Calculated properties

Compound & Space group & System & Theory & Remark & Result \\
\hline
ZnGaInO$_{4}$ & P2/m, No. 10 & tin–zinc defect pair (SnGa–ZnGa), ordered cations, ground-state configuration in each charge state & r2SCAN & not checked against measurements & lowest principal value of the force dipole tensor at defect charge q = 0 (positive when it dilates the crystal) 9.6 eV; P$_{2}$ (q = 0), elastic dipole tensor eigenvalue with P$_{1}$ ≤ P$_{2}$ ≤ P$_{3}$ (positive for expansion) 11.4 eV; largest principal value of the elastic dipole tensor in charge state 0 (positive for lattice expansion) 11.5 eV \\
amorphous Ga-Zn-O with Ga:Zn = 1:2 & - & O atom (bonded to 3 Zn; 3.23 Å from the defect) at an O vacancy (charge 0; the missing O was bonded to 1 Ga and 2 Zn; nearest metals Ga at 1.5 Å, Zn at 1.6 Å, Zn at 2.0 Å, Ga at 3.1 Å and Zn at 3.6 Å) & LAK on r2SCAN geometries & such values missed their lab check; a learned potential made the glass & oxygen-17 quadrupolar coupling C_Q 3.43 MHz \\
gas-phase reaction TeH(OEt) → TeH2 + MeCHO & - & - & transition-state theory on ωB97M-V//PBE0-D3(BJ) & not checked against measurements & log10[k∞(200 °C)/s⁻¹] -15.1; log10[k∞(300 °C)/s⁻¹] -10.1; log10[k∞(400 °C)/s⁻¹] -6.6 \\
an adlayer of (CH3)3CN on Si-terminated tetragonal WSi2(112) & - & 1.66 nm² cell & rev-vdW-DF2 & not checked against measurements; the surface itself rearranges; a forced packing, past saturation & average formation energy ΔE$_{form}$ per adsorbed species at 4.8 adsorbates/nm², with gaseous CH$_{4}$, NH$_{3}$ and H$_{2}$ as references 3.12 eV \\
SiBr$_{2}$Cl* dissociation to SiBr$_{2}$* + Cl* over the hexagonal MoSi$_{2}$(10$\bar{1}$1) surface with Si termination & - & - & r2SCAN+rVV10//rev-vdW-DF2 & the same calculation in rev-vdW-DF2 missed its lab check; the surface itself rearranges & E$_{a}$ from the adsorbed reactant 0.40 eV \\
perovskite SrHfO$_{3}$ with 1 Hf replaced by Ga and 1 O by F in a supercell of 8 formula units & - & most favorable arrangement found, cell and ions relaxed, space group P1, referred to pseudo-cubic axes a ≤ b ≤ c & PBEsol on r2SCAN+rVV10 geometries & not checked against measurements & mean Born effective charge Z*$_{aa}$ of Sr 2.51 e; bb component of the Born effective charge tensor averaged over Sr sites 2.52 e; mean Born effective charge Z*$_{cc}$ of Sr 2.51 e; mean Born effective charge Z*$_{aa}$ of Hf 5.63 e; bb component of the Born effective charge tensor averaged over Hf sites 5.62 e; mean Born effective charge Z*$_{cc}$ of Hf 5.52 e \\
heavily Te-doped Si$_{3}$Ge (P-4m2) with 6.25% substitution on the Ge sublattice (7.5×10²⁰ cm⁻³) & - & periodically doped ordered alloy, neutral impurities, r2SCAN cell parameters from before doping, excluding SOC & LAK on r2SCAN geometries & the same calculation in HSE06 missed its lab check & optical effective mass m*$_{opt}$ from rigidly filling the undoped host's conduction band with as many electrons 0.473 mₑ; rigid-band unscreened plasma energy of the pristine host at equal electron density 2.10 eV \\
gas-phase protolysis Al(CH3CH(CH3)O)(CH3)2 + HCl → Al(CH3)2Cl + CH3CH(CH3)OH & - & - & ωB97M-V//ωB97X-D3(BJ) & - & enthalpy change from reactants to products at 298 K -26.9 kJ mol⁻¹; ΔG$_{rxn}$ (100 °C, 1 bar) -35.1 kJ mol⁻¹; ΔG$_{rxn}$ (200 °C, 1 bar) -38.0 kJ mol⁻¹; ΔG$_{rxn}$ (300 °C, 1 bar) -41.0 kJ mol⁻¹; ΔG$_{rxn}$ (400 °C, 1 bar) -44.0 kJ mol⁻¹ \\
amorphous-phase Zn$_{2}$SiO$_{4}$ & - & reaction Si-O + H2O → Si-OH + H-O of one molecule with one Si-O bond, at a representative 1.65 Å Si–O bond, with the attacked Si coordinated by 4 O, and the leaving O by 1 Si and 2 Zn at 117° and 134° to that bond & PBE0-D3(BJ) on r2SCAN+rVV10 geometries & a learned potential made the glass; the highest of 2 saddles & computed transition-state band gap at Γ 4.67 eV \\
adsorbate-free wurtzite ZnO(10$\bar{1}$0) & - & reaction Zn* + 2 HCl(g) + 2 N2H4(g) → Zn vacancy holding 2 H + ZnCl2(N2H4)2(g) at a top Zn atom (originally bonded to 3 O), surface unit cell of 1.34 nm² & ωB97M-V//r2SCAN+rVV10 & not checked against measurements; the last uptake includes an O atom's return to its site & overall reaction energy per removed atom -3.25 eV \\
clean W(110) single-crystal surface & - & ordered monolayer of the alcohol C8H18O (R-OH → RO* + ½ H2, R = octyl), packing density 4.72 molecules/nm², 1 per supercell & rev-vdW-DF2 & - & number of gauche torsions along the tails, N$_{g}$ 0 per cell; mean number of adsorbate–substrate bonds 3 per molecule; mean O_ads–W_surf bond length 2.22 Å \\
amorphous In-Ga-Zn oxide (In:Ga:Zn = 3:2:1) & - & Ga atom (bonded to 4 O; 3.95 Å from the defect) at interstitial H (charge -1; as a hydroxyl; nearest metals Zn at 2.5 Å, Ga at 2.5 Å, In at 2.7 Å, In at 2.8 Å and Ga at 3.0 Å) & HSE06 on r2SCAN geometries & such values missed their lab check; a learned potential made the glass; metals trap two of the electrons, and in HSE06 such forms are almost never as stable as charge +1 & ⁷¹Ga C_Q -9.1 MHz \\